Calculated properties

At the DFT (PBEsol) level, the band of the antisymmetric Si-O stretch of O bonded to two Si (one mode per cell) at the reacting site after the step O-SiMe3* + Si2Cl6 → O-Si(SiCl3)Cl2* + SiMe3Cl (earlier: SiMe3(NMe2) binds at O-H and loses NMe2 as HNMe2; SiCl3 = trichlorosilyl) on OH-terminated α-cristobalite SiO2(101) with 4.9 single Si-OH groups per nm² (1.6 nm² cell) (remark: not checked against measurements; the product may have lower forms) shows an absolute IR intensity A per cell (E-field perpendicular to the surface) of 400 km/mol.